amorphous In-Ga-Zn-O (In:Ga:Zn = 4:2:3), O atom (neighbours Zn at 1.87 Å (which has 4 O), Zn at 1.99 Å (4 O), In at 2.03 Å (4 O)), defect-free, quenched sample 3, 1 eV broadening, energy scale calibrated to ZnO's measured peak
functional: r2SCAN with a full core hole
remark: such values missed their lab check; a learned potential made the glass
X-ray absorption onset E$_{onset}$ at the O K edge (0.25 Mb criterion): 530.93 eV
O K-edge absorption centroid position in the 528–548 eV window: 538.54 eV
energy of the 1st of 3 peaks in the oxygen K-edge X-ray absorption spectrum: 534.4 eV
hν at the 2nd of 3 O K-edge absorption maxima: 538.3 eV
E$_{peak}$ (O K-edge absorption, peak 3 of 3): 546.0 eV

Mg_Ga near the a-Al$_2$O$_3$/a-InGaZnO$_4$ interface, 2.3 Å into the amorphous InGaZnO4 from interface 1
functional: HISS
remark: one site in one model; shallow levels aren't counted; includes a wider rearrangement of the stack
thermodynamically stable charge state with E$_F$ at the valence band maximum of amorphous InGaZnO$_4$: 1 e
stable charge q with the Fermi energy at the amorphous InGaZnO$_4$ conduction-band edge: -1 e

the reaction CH3OH* → CH2OH* + H* on Si-terminated NiSi2(111)
functional: harmonic transition-state theory on RPBE//rev-vdW-DF2
lg(k$_{fwd}$/s⁻¹) at 200 °C: -3.9
lg(k$_{fwd}$/s⁻¹) at 300 °C: -1.1
lg(k$_{fwd}$/s⁻¹) at 400 °C: 1.0
common logarithm of the rate constant of the back reaction in s⁻¹ per site, at 300 °C and unit coverages: -2.9
log10 of the reactive sticking coefficient at 300 °C: -17.8

α-cristobalite SiO$_2$ (101) with silanol number α$_{OH}$ = 4.9 nm⁻² (single silanols), C atom (in C8H21HfO4; bonded to 3 H and C; C-C 1.52 Å; one of 2 alike) of reacted Hf(OEt)4 (turned into C8H21HfO4 (with H from the slab, on O)), coverage 0.61 per nm²
functional: PBEsol ΔSCF on r2SCAN+rVV10 geometries
remark: its lab check passed, but had no case like this; other products may be lower
C 1s core-electron binding energy (CEBE) from the adsorbate-free substrate's vacuum level on a scale anchored to one measured line: 289.73 eV